Calculated properties

HSEsol gives PbCd2SeTe2 (Cm) (-1.5% uniaxial strain along [010]) a computed band gap of 1.83 eV. PET-OMAD-S+D3(BJ) (machine-learned potential) gives B2GaAl2N5 (I-4m2) a formation energy of -1.03 eV/atom. HSE gives Ca6SnSe2S6 (Fm-3m) a volume of 25.3 Å³/atom. MACE-MPA-0 (machine-learned potential) predicts that Sr2AgMg (P4/mmm) has a formation energy of -0.16 eV/atom. MACE-MPA-0 (machine-learned potential) gives CsC2O2 (C2/m) (+2.4% uniaxial strain along [010], other dimensions held) (remark: doubtful: it relaxed to a cell whose proportions differ from the given one's by over 8%) an energy relative to the unstrained cell of 1.293 meV/atom and a uniaxial stress, positive in tension of 0.810 GPa. GGA-PBEsol predicts that Hf3Si2 (P4/mbm) ((001)-plane biaxial strain: +0.5%) (remark: without LO-TO splitting) has a highest zone-center phonon of 412 cm-1. GGA-PBEsol predicts that ScTlSe2 (P63/mmc) (on the lattice of YTlSe2) has a computed smallest direct gap of 1.034 eV. GGA-PBEsol predicts that SrYF5 (P-1) has a bulk modulus of 49 GPa. r²SCAN predicts that Ba3SnS4 (Pmm2) has an electron effective mass of 0.69 m_e. SCAN predicts that Ca6PtO8 (Fm-3m) has a computed band gap of 2.28 eV. r²SCAN+rVV10 gives VNiC (P-62m) a magnetic moment of 0.18 μB/atom. GGA-PBEsol gives HfZr2TiN4 (P-6m2) a formation energy of -1.82 eV/atom. r²SCAN+D3(BJ) gives WTiS3Te (P3m1) a magnetic moment of 0.02 μB/atom. GGA-PBEsol gives HgSnAs2 (I-42d) a volume of 28.1 Å³/atom. optB88-vdW predicts that RbIr2As2 (I4/mmm) has a volume of 22.9 Å³/atom. r²SCAN predicts that KNa2Cu3P2 (R-3m) has a lattice constant a of 5.264 Å, a lattice constant c of 19.45 Å, a density of 3.605 g/cm³ and a mean distance to the nearest neighbour of 2.584 Å. HSE gives SrYAgSe3 (Cmcm) a computed smallest direct gap of 2.425 eV. GGA-PBEsol gives MgZnSi2P4 (I-4) (with the lattice vectors of CdZnSi2P4) a computed smallest direct gap of 1.266 eV. HSE gives TaRhAl (Imma) a formation energy of -0.70 eV/atom. LC-ωPBE+SOC predicts that TlAsSe2 (R3m) (with the lattice vectors of TlAsTe2) (remark: without LO-TO splitting) has a highest zone-center phonon of 214 cm-1. HSE gives WTi2TaC4 (R3m) a density of states within about 0.2 eV of the Fermi level of 0.272 states/eV per atom. r²SCAN predicts that ordered Al0.75Ga0.25O (C2) has a static dielectric constant of 10.1. GGA-PBEsol gives ZrAgSn (F-43m) (remark: without LO-TO splitting) a highest zone-center phonon of 180 cm-1. rev-vdW-DF2 predicts that ZrTiMoPd (F-43m) (with the lattice vectors of ZrTiMoCu) has a density of states within about 0.2 eV of the Fermi level of 0.505 states/eV per atom and a mean Fermi velocity of 3.810 10⁵ m/s. r²SCAN predicts that Sc2S3 (R-3) (remark: without LO-TO splitting) has a highest zone-center phonon of 353 cm-1. PET-OMat-S (machine-learned potential) gives ScNbC2 (R-3m) an elastic constant C44 of 165.3 GPa, a Poisson's ratio (Hill average) of 0.206, a longitudinal speed of sound in a polycrystal of 8.776 km/s, a transverse speed of sound in a polycrystal of 5.337 km/s and an elastic Debye temperature of 769.1 K. GGA-PBEsol gives Mg4CuGa (I422) ((100)-plane biaxial strain: +3%) a lowest optical phonon at the zone centre (negative if imaginary) of 100.2 cm⁻¹. LDA predicts that CsRb2InBr3Cl (Pm) has a hole mass (harmonic mean over directions) of 1.540 m_e and an energy of mixing from CsRb2InBr4 and CsRb2InCl4 in the P2/m structure of 6.808 meV/atom. r²SCAN predicts that Ni3RhAl6 (Amm2) has a mean distance from Rh to its 8 nearest neighbours of 2.538 Å. r²SCANh predicts that GaAl6P4As3 (R3m) ((11-20)-plane biaxial strain: +2%) has a computed band gap of 1.99 eV. AM05 predicts that KLuTe2 (R-3m) has a lowest optical phonon at the zone centre (negative if imaginary) of 88.56 cm⁻¹. r²SCAN gives RbK2TlBr4 (P2/m) (+3.6% biaxial strain in the (001) plane) a longest distance from Rb to its first shell of neighbours of 3.438 Å and a strain normal to the (001) plane of -4.540 %.